formula  space group  case  functional  remark  E_f [eV/atom]
TiAl3Cu12  #42  -  PBEsol  -  -0.18
Zr2Ti3Si4  P21/c  -  HSE06  doubtful: it includes the strain energy of another functional's geometry  -1.01
Ba2Mg6Si2Ge  #38  -  PBEsol  -  -0.29
MgCdZn2Te4  R3m  -  r2SCAN  -  -0.67
GdInO3  P63cm  -  SevenNet-l3i5 (machine-learned potential)  -  -2.54
TlPtAsO6  P312  -  SevenNet-l3i5 (machine-learned potential)  -  -0.83
Mg5Cu4Zn  #123  -  r2SCAN  -  -0.07
HgSnS  #11  -  rMS-RPBEl  doubtful: it includes the strain energy of another functional's geometry  -0.17
SrMgCu2Ga2  #164  -  PBEsol  -  -0.31
Ag2HgSnS2Se2  #42  -  r²SCAN+rVV10  -  -0.30
AuCu2Sn4  R-3m  -  r2SCAN  -  -0.01
La3Y2GaSe4  #8  -  r2SCAN  doubtful: it includes the strain energy of another functional's geometry  -1.90
Ca12Sn3SiO4  #229  -  MACE-MPA-0 (machine-learned potential)  -  -1.65
Cd8SeSTe6  Pm  -  vdW-DF2  doubtful: it includes the strain energy of another functional's geometry  -0.40
MgHg3STe3  #6  -  PBEsol  -  -0.32
SrZn2Al5  Immm  -  MS-B86bl  doubtful: it includes the strain energy of another functional's geometry  -0.13
YZrAs  P4/nmm  -  PET-OMAD-S (machine-learned potential)  -  -1.08
NbMoS2Se2  Imm2  -  r2SCAN  doubtful: it includes the strain energy of another functional's geometry  -0.97
Ba4Se3Te  I4/mmm  -  PET-OMAD-S (machine-learned potential)  -  -1.94
TaNb2Mo5  #139  -  HSE06  doubtful: it includes the strain energy of another functional's geometry  -0.14
InSb2Te4  #166  atomically thin sheet, 1-layer slab  MACE-MPA-0 (machine-learned potential)  doubtful: it includes the strain energy of another functional's geometry  -0.20
Ag2Cu2Al  #156  -  r2SCAN  -  0.04
Hg2Zn8S2Te5Se3  #5  -  PBEsol  -  -0.45
Ti5Ru4Ga  #123  -  PET-OMat-S (machine-learned potential)  -  -0.66
LaIrIn2  #63  -  HSE06  doubtful: it includes the strain energy of another functional's geometry  -0.71
CaMg2Hg3O6  #12  -  PBEsol  -  -1.65
LaY5Bi6  #12  -  r2SCAN  -  -1.17
SrS2O6  #146  atomically thin sheet, 1-layer slab  r2SCAN  doubtful: it includes the strain energy of another functional's geometry  -1.90
Tl2ReBr6  #12  atomically thin sheet, 1-layer slab  HSE06  not the ground state; doubtful: it includes the strain energy of another functional's geometry  -0.75
YPd4Ga8  #139  -  PBEsol  -  -0.59
MnPt6Zn5  Cmmm  -  r2SCAN  not the ground state  -0.65
CaIr2SiGe  #129  -  LDA  doubtful: it includes the strain energy of another functional's geometry  -0.82